Computed values

We ran PBEsol ΔSCF on r2SCAN+rVV10 geometries on a Cl atom (in Cl3Hf; bonded to Hf; one of 3 alike) of the adsorbed product of the step N-H* + HfCl4 → N-HfCl3* + HCl on α-cristobalite-type SiO2(101) with a surface NH2 concentration of 4.9 × 10¹⁸ m⁻² (coverage = 0.61/nm2) (remark: its lab check passed, but had no case like this; one of several forms of this termination; the surface is metastable, as it has a lower form; the product may have lower forms) and found that its chlorine 2p3/2 ionisation energy referred to the adsorbate-free surface's vacuum level after calibration against a single measured line is 202.50 eV.

We ran HSE06 ΔSCF on r2SCAN+rVV10 geometries on a Cl atom (in ClH2Si; bonded to Si) of the adsorbed product of the step O-H* + SiH2Cl2 → O-SiH2Cl* + HCl on hydroxyl-covered wurtzite-type ZnO(0001) bearing 5.6 bridge-bonded OH groups per square nanometer (coverage = 0.92/nm2) (remark: its lab check passed, but had no case like this; the slab has an unscreened polarization field; the slab's own field lowers the top's lines by roughly 0.2 eV against the substrate's; the product may have lower forms) and found that its chlorine 2p3/2 ionisation energy referred to the adsorbate-free surface's vacuum level after calibration against a single measured line is 203.59 eV.

We ran RPBE ΔSCF on r2SCAN+rVV10 geometries on a Cl atom (bonded to Mo, and to 3 Mo of the surface; one of 2 alike) of intact adsorbed MoCl5 on uncovered (110) face of molybdenum (coverage = 0.89/nm2) (remark: its lab check passed, but had no case like this; may be in another magnetic state; at best metastable, as a reacted form is lower) and found that its Cl 2p3/2 core-level binding energy relative to EF (calibrated against one experimental peak) is 199.48 eV.

We ran RPBE ΔSCF on r2SCAN+rVV10 geometries on a Cl atom (bonded to Al; accepting an H bond from O) of intact adsorbed AlMe2Cl on TiN(111), with a full layer of O in the places of the next N, and H on one O in three (coverage 1.08 per nm²) (remark: its lab check passed, but had no case like this; an idealized termination; the hole is probably overscreened in this small cell) and found that its Cl 2p3/2 core-level binding energy relative to EF (calibrated against one experimental peak) is 199.10 eV.

When a Cl atom (bonded to Mo) of intact adsorbed MoO2Cl2 on a-HfO2 functionalized with OH at 6.7 groups/nm² (coverage = 0.84/nm2) is calculated with HSE06 ΔSCF on r2SCAN+rVV10 geometries (remark: its lab check passed, but had no case like this; one small patch, and a learned potential made the glass), the chlorine 2p3/2 ionisation energy referred to the adsorbate-free surface's vacuum level after calibration against a single measured line is 203.70 eV.

When a Cl atom (in Cl2HSi; bonded to Si; one of 2 alike) of reacted SiHCl3 (split into Cl2FHSi (with F from the slab, with no bond to the surface) and Cl (on Si)) on Si(100)-(2×1), with one F on each dimer atom (coverage 0.85 per nm²) is calculated with r2SCAN ΔSCF on r2SCAN+rVV10 geometries (remark: its lab check passed, but had no case like this; other products may be lower), the chlorine 2p3/2 ionisation energy referred to the adsorbate-free surface's vacuum level after calibration against a single measured line is 205.89 eV.

We ran PBEsol ΔSCF on r2SCAN+rVV10 geometries on a Cl atom (bonded to Si; one of 2 alike) of intact adsorbed SiHCl3 on pristine am-InGaZnO4 surface (coverage = 0.86/nm2) (remark: its lab check passed, but had no case like this; one small patch, and a learned potential made the glass; partly dissociated, with a bond stretched by over 18%; at best metastable, as a reacted form is lower) and found that its chlorine 2p3/2 ionisation energy referred to the adsorbate-free surface's vacuum level after calibration against a single measured line is 205.70 eV.

When a Cl atom (bonded to Ge; Cl-Ge 2.19 Å; one of 2 alike) of intact adsorbed GeCl4 on (0001) face of beta-Si3N4 bearing 6.0 NH2 and 6.0 NH species per square nanometre (coverage = 0.67/nm2) is calculated with r2SCAN ΔSCF on r2SCAN+rVV10 geometries (remark: its lab check passed, but had no case like this; a bond of the surface opens), the chlorine 2p3/2 ionisation energy referred to the adsorbate-free surface's vacuum level after calibration against a single measured line is 202.57 eV.

When a Cl atom (bonded to 3 Pt of the surface; one of 2 alike) of the adsorbed product of the step MoO2Cl* → MoO2* + Cl* (earlier: MoO2Cl2 dissociates at its bond to Cl) on bare Pt(111) (coverage 0.94 per nm²) is calculated with PBEsol ΔSCF on r2SCAN+rVV10 geometries (remark: its lab check passed, but had no case like this; the program warned about the relaxation's electronic state; the product may have lower forms), the Cl 2p3/2 core-level binding energy relative to EF (calibrated against one experimental peak) is 198.48 eV.

When a Cl atom (in ClHSi; bonded to Si, and to Ir of the surface) of reacted SiH2Cl2 (split into ClHSi (on Ir and O), OH (with O from the slab, with no bond to the surface) and Cl (on Ir)) on O-covered Ir(111) (0.25 ML, fcc sites, 2×2) (coverage = 0.98/nm2) is calculated with r2SCAN ΔSCF on r2SCAN+rVV10 geometries (remark: its lab check passed, but had no case like this; other products may be lower), the Cl 2p3/2 core-level binding energy relative to EF (calibrated against one experimental peak) is 198.67 eV.

We ran r2SCAN ΔSCF on an added Cl atom (bonded to 3 Mo at 2.44 to 2.62 Å; 2.0 Å into the amorphous SiO2 from the electrode's outer plane) at Cl on O's site (2.0 Å into the amorphous SiO2 from the electrode's outer plane) in a stack of amorphous SiO2 sandwiched between Mo(110) electrodes with 1.8 additional O atoms/nm² (remark: atoms' shifts narrowly missed their lab check; one small model of the interface; the stack has a lower, rebuilt form; includes a wider rearrangement of the stack; atoms move off their sites; the oxide's binding energies are probably too high) and found that its Cl 2p3/2 core-level binding energy referenced to EF and calibrated against one experimental peak is 198.92 eV.

We ran PBEsol ΔSCF on r2SCAN+rVV10 geometries on a Cl atom (in Cl3Hf; bonded to Hf, and to Sn of the surface; one of 2 alike) of the adsorbed product of the step HfCl4 → HfCl3* + Cl* on bare r-SnO2(110) (rutile phase) (coverage = 0.78/nm2) (remark: its lab check passed, but had no case like this; the product may have lower forms) and found that its chlorine 2p3/2 ionisation energy referred to the adsorbate-free surface's vacuum level after calibration against a single measured line is 205.30 eV.